formula; space group; case; method; remark; result
α-cristobalite SiO₂(101) surface with 4.9 single silanols/nm²; -; etch step (*O)3SiH + HCl(g) → (*O)3SiCl + H2(g) (HCl replacing H), 1.63 nm² supercell; rev-vdW-DF2//r2SCAN+rVV10; r2SCAN+rVV10 missed its lab check on barriers; "forward barrier from the adsorbed state 1.73 eV; barrier height relative to the separated reactants 1.26 eV; activation energy of the reverse reaction starting from the adsorbed products 2.20 eV"
amorphous InGaZnO₄ generated with a cooling rate of 270 K/ps; -; "Ga atom (neighbours O at 1.83, 1.84 and 1.89 Å; H at 1.65 Å; nearest metal Ga at 3.06 Å; 1.65 Å from the defect) at an O vacancy holding two H (charge 0; as two H on metals; the missing O was bonded to 1 In, 1 Ga and 2 Zn; nearest metals Ga at 1.9 Å, Zn at 2.1 Å, Zn at 3.1 Å, In at 3.3 Å and In at 3.4 Å)"; LAK on r2SCAN geometries; "such values missed their lab check; a learned potential made the glass; includes a lasting rearrangement of the glass"; "⁷¹Ga quadrupolar coupling constant C_Q 25.3 MHz; asymmetry parameter η of the electric field gradient tensor 0.45"
CH(ads) on CoAl(110), mixed Al–Co termination; -; 0.91 nm² surface supercell; RPBE//rev-vdW-DF2; "not checked against measurements; the program warned about an electronic state"; "ΔEf per adsorbate at 6.6 nm^-2 vs. CH₄(g) and H₂(g), mean 1.41 eV; ΔEf per adsorbate at 8.8 nm^-2 vs. CH₄(g) and H₂(g), mean 1.60 eV; ΔEf per adsorbate at 11.0 nm^-2 vs. CH₄(g) and H₂(g), mean 1.98 eV"
cubic Rb₂SbBr₆; Fm3̄m, #225; r2SCAN-relaxed structure; HSE06 + Boltzmann transport with a constant mean free path; "the same calculation in r2SCAN missed its lab check; without dispersion, so weakly bound layers or chains may lie too far apart"; "apparent carrier concentration from the magnitude of the mean Hall coefficient at 295 K 1.09 ×10²² cm⁻³; Hall mobility at 295 K normalized to a 1 nm mean free path 0.880 cm2/V·s"
atomic H adsorbed on Ni-terminated δ-Ni2Si(100) (axes b < a < c); -; -; rev-vdW-DF2; this method missed its lab check; energy of formation from H₂(g) -0.27 eV
Al; Fm-3m, no. 225; Bi replacing Al at the coherent twin interface with (111) twin plane; r2SCAN (VASP); -; relaxation volume at a bulk-like site far from the fault plane 18.9 Å^3
wz-AlN:Be,Hf with 25% Be and 25% Hf as percentages of all cation sites; -; no applied stress, one SQS realization with cell contents Al₂₄Be₁₂Hf₁₂N₄₈; DFT (r2SCAN); the same calculation in r2SCAN+rVV10 missed its lab check; "basal-plane high-frequency permittivity ε∞,11, 3 ∥ c 5.14; out-of-plane optical dielectric constant (parallel to c) 5.42"
clean NiSi(010) (Pnma setting, b the shortest axis); -; "surface Si atom (bonded to H, 4 Ni and Si; 0.1 Å above the adsorbate-free surface's top heavy atom) beside reacted B2H6 (split into B2H5 (on Ni and Si) and H (on Si)), coverage = 0.89/nm2"; RPBE ΔSCF on r2SCAN+rVV10 geometries; "its lab check passed, but had no case like this; the thin slab distorts; the surface is metastable, as it has a lower form; other products may be lower"; "Si 2p3/2 binding energy (referenced to the Fermi level, calibrated to one measured line) 99.26 eV; Si 2p3/2 CLS relative to the substrate component -0.41 eV"
hexagonal Ru; P6₃/mmc, #194; C_i–C_i defect pair, supercell with 96 lattice sites; DFT (r2SCAN); "not checked against measurements; may not be converged with the cell's size; may not be converged with the k-mesh; only an order of magnitude, with no vibrational entropy"; "log10 of the equilibrium association constant K = [XY]/([X][Y]) in dilute solution at 100 °C (pair and free-solute concentrations per host atom) 0.4; log10 of the equilibrium association constant K = [XY]/([X][Y]) in dilute solution at 400 °C (pair and free-solute concentrations per host atom) 0.2"
surface decomposition of SiH₃Br* to SiH₃* + Br* on the Si termination of tetragonal-phase WSi₂(112); -; -; RPBE//rev-vdW-DF2; -; transition-state energy relative to the gas-phase reactant 0.46 eV
amorphous HfO₂ with 6.7 OH/nm²; -; "reaction [C4H9S]* + HfI4 → I* + [C4H9S]HfI3 at a full inhibitor layer of butanethiol (bound by BuSH + OH* → C4H9S* + H2O; 3.3 per nm²), 1.19 nm² surface unit cell"; HSE06-D3(BJ)//r2SCAN+rVV10; "not checked against measurements; one patch of a glass that a learned potential made"; overall reaction energy, separated reactants to separated products -0.09 eV
HfZrO4; Pc; Al on Zr's site next to F on O's site, polar orthorhombic phase, Hf and Zr in alternate (001) planes, charge 0, on the O site with 2 Zr at 2.04 to 2.16 Å and 1 Hf at 2.13 Å, atom: F with 1 Al at 1.98 Å, 1 Hf at 2.39 Å, 1 Zr at 2.44 Å and 1 O at 2.54 Å, part of the defect; DFT (r2SCAN); -; ground-state partial charge on fluorine from Bader analysis -0.86 e